First-principles data

r²SCAN+SOC gives Ba3SrCa2Te6 (C2/m) a valence spin splitting of 0.00 meV, a valence spin splitting coefficient α of 0.00 eV Å, a conduction spin splitting of 0.00 meV and a conduction spin splitting coefficient α of 0.00 eV Å.
r²SCAN+SOC predicts that PbYGaCl6 (P42nm) has a valence spin splitting of 0.00 meV, a conduction spin splitting of 72 meV and a conduction spin splitting coefficient α of 0.43 eV Å.
r²SCAN+SOC predicts that ZnBeTe2 (P3m1) has a valence spin splitting of 0.00 meV and a conduction spin splitting of 5 meV.
r²SCAN+SOC predicts that RuSi2 (Cmce) has a valence spin splitting of 0.00 meV, a valence spin splitting coefficient α of 0.00 eV Å, a conduction spin splitting of 0.00 meV and a conduction spin splitting coefficient α of 0.00 eV Å.
r²SCAN+SOC gives LiPdF3 (Immm) a valence spin splitting of 0.00 meV, a valence spin splitting coefficient α of 0.00 eV Å, a conduction spin splitting of 0.00 meV and a conduction spin splitting coefficient α of 0.00 eV Å.
r²SCAN+SOC gives thortveitite (Sc2Si2O7) (C2/m) a valence spin splitting of 0.00 meV, a valence spin splitting coefficient α of 0.00 eV Å, a conduction spin splitting of 0.00 meV and a conduction spin splitting coefficient α of 0.00 eV Å.
r²SCAN+SOC predicts that BaSbTe3 (P2_12_12_1) has a valence spin splitting of 33 meV and a conduction spin splitting of 25 meV.
r²SCAN+SOC gives C12H8F3N3O (P-1) a valence spin splitting of 0.00 meV, a valence spin splitting coefficient α of 0.00 eV Å, a conduction spin splitting of 0.00 meV and a conduction spin splitting coefficient α of 0.00 eV Å.
r²SCAN+SOC gives CsHIBr (Pm) a valence spin splitting of 0.00 meV, a conduction spin splitting of 0.00 meV and a conduction spin splitting coefficient α of 0.06 eV Å.
r²SCAN+SOC predicts that BaCaMgSbAs (Cmc2_1) has a valence spin splitting of 37 meV, a valence spin splitting coefficient α of 0.56 eV Å and a conduction spin splitting of 0.00 meV.
r²SCAN+SOC predicts that MgCdTe2 (Pmc2_1) has a valence spin splitting of 0.00 meV, a conduction spin splitting of 0.00 meV and a conduction spin splitting coefficient α of 0.15 eV Å.
r²SCAN+SOC gives K2AgCdBr5 (Cmc2_1) a valence spin splitting of 2 meV and a conduction spin splitting of 0.00 meV.
r²SCAN+SOC predicts that Li2BaSiO4 (P6_3cm) has a valence spin splitting of 0.00 meV and a conduction spin splitting of 0.00 meV.
r²SCAN+SOC gives BaNbSbO6 (P-31c) a valence spin splitting of 0.00 meV, a valence spin splitting coefficient α of 0.00 eV Å, a conduction spin splitting of 0.00 meV and a conduction spin splitting coefficient α of 0.00 eV Å.
r²SCAN+SOC gives PbMg(CO3)2 (R-3) a valence spin splitting of 0.00 meV, a valence spin splitting coefficient α of 0.00 eV Å, a conduction spin splitting of 0.00 meV and a conduction spin splitting coefficient α of 0.00 eV Å.
r²SCAN+SOC gives Ca5P4 (Cmce) a valence spin splitting of 0.00 meV, a valence spin splitting coefficient α of 0.00 eV Å, a conduction spin splitting of 0.00 meV and a conduction spin splitting coefficient α of 0.00 eV Å.
r²SCAN+SOC predicts that RbAsF4 (P2_1) has a valence spin splitting of 2 meV and a conduction spin splitting of 11 meV.
r²SCAN+SOC gives NaCaRhH6 (F-43m) a valence spin splitting of 25 meV and a conduction spin splitting of 0.00 meV.
r²SCAN+SOC predicts that Li3Tl2Br5 (C2/m) has a valence spin splitting of 0.00 meV, a valence spin splitting coefficient α of 0.00 eV Å, a conduction spin splitting of 0.00 meV and a conduction spin splitting coefficient α of 0.00 eV Å.
r²SCAN+SOC gives La2(SO4)3 (C2/c) a valence spin splitting of 0.00 meV, a valence spin splitting coefficient α of 0.00 eV Å, a conduction spin splitting of 0.00 meV and a conduction spin splitting coefficient α of 0.00 eV Å.
r²SCAN+SOC predicts that RbCeON (R3m) has a valence spin splitting of 57 meV, a valence spin splitting coefficient α of 0.35 eV Å and a conduction spin splitting of 0.00 meV.
r²SCAN+SOC gives Rb4K2In2O5 (C2/m) a valence spin splitting of 0.00 meV, a valence spin splitting coefficient α of 0.00 eV Å, a conduction spin splitting of 0.00 meV and a conduction spin splitting coefficient α of 0.00 eV Å.
r²SCAN+SOC gives C12H22O6Zn (P-1) a valence spin splitting of 0.00 meV, a valence spin splitting coefficient α of 0.00 eV Å, a conduction spin splitting of 0.00 meV and a conduction spin splitting coefficient α of 0.00 eV Å.
r²SCAN+SOC gives K5SrNbP4 (Cc) a valence spin splitting of 4 meV and a conduction spin splitting of 5 meV.
r²SCAN+SOC gives K2SrThS4 (P2/m) a valence spin splitting of 0.00 meV, a valence spin splitting coefficient α of 0.00 eV Å, a conduction spin splitting of 0.00 meV and a conduction spin splitting coefficient α of 0.00 eV Å.
r²SCAN+SOC gives RbCeCl5 (C2/c) a valence spin splitting of 0.00 meV, a valence spin splitting coefficient α of 0.00 eV Å, a conduction spin splitting of 0.00 meV and a conduction spin splitting coefficient α of 0.00 eV Å.
r²SCAN+SOC gives Cs2CuSb (Cmcm) a valence spin splitting of 0.00 meV, a valence spin splitting coefficient α of 0.00 eV Å, a conduction spin splitting of 0.00 meV and a conduction spin splitting coefficient α of 0.00 eV Å.
r²SCAN+SOC predicts that Cs3Lu2Cl9 (R-3c) has a valence spin splitting of 0.00 meV, a valence spin splitting coefficient α of 0.00 eV Å, a conduction spin splitting of 0.00 meV and a conduction spin splitting coefficient α of 0.00 eV Å.
r²SCAN+SOC predicts that K2ZnTe2 (Ibam) has a valence spin splitting of 0.00 meV, a valence spin splitting coefficient α of 0.00 eV Å, a conduction spin splitting of 0.00 meV and a conduction spin splitting coefficient α of 0.00 eV Å.
r²SCAN+SOC predicts that SbTeAt (P3m1) has a valence spin splitting of 200 meV, a conduction spin splitting of 400 meV and a conduction spin splitting coefficient α of 4.1 eV Å.
r²SCAN+SOC gives Ba3Ti2S7 (I4/mmm) a valence spin splitting of 0.00 meV, a valence spin splitting coefficient α of 0.00 eV Å, a conduction spin splitting of 0.00 meV and a conduction spin splitting coefficient α of 0.00 eV Å.
r²SCAN+SOC predicts that RbTaTeO6 (P-31c) has a valence spin splitting of 0.00 meV, a valence spin splitting coefficient α of 0.00 eV Å, a conduction spin splitting of 0.00 meV and a conduction spin splitting coefficient α of 0.00 eV Å.